DFT results

crystal	space group	system	theory	VBM depth below vacuum [eV]
SrS2O6	-	Cl at the S position in a sheet, 7.14% Cl	hybrid DFT (HSE06)	6.9
pyroxene-type FeGeO3	-	(001) slab, 5.0 Å film	hybrid DFT (HSE06)	6.0
ZnAlPS	-	(11-20) film, about 13 Å thick (on the ordered crystal's own axes), with N for the outermost P	hybrid DFT (HSE06)	5.9
HgZnSe2	Cm	(010) slab, 8.3 Å film	DFT (r2SCAN)	5.8
BeHg4Te5	Cm	(010) surface, 8.9 Å film	DFT (r2SCAN)	5.2
Ag4SbSe4	C2/m	(110) surface, 7.4 Å film	DFT (PBEsol)	5.4
B3PAsSb	Cm	(010) slab, 6.8 Å film	MS1	5.6
Cd4HgTe5	I-4m2	(100) slab, 9.2 Å film	hybrid DFT (HSE06)	5.7
FeP4	C2221	(010) slab, 10.1 Å film	hybrid DFT (HSE06)	4.9
ZnInAsTe	R3m	(11-20) slab, 4.3 Å film	HSEsol+SOC	5.7
Mg2MnGaN4	Pmn21	(010) surface, 11.4 Å film	SCAN	3.6
Cu2CdGeS3Se	Cm	(010) surface, 11.7 Å film	DFT (PBEsol)	5.5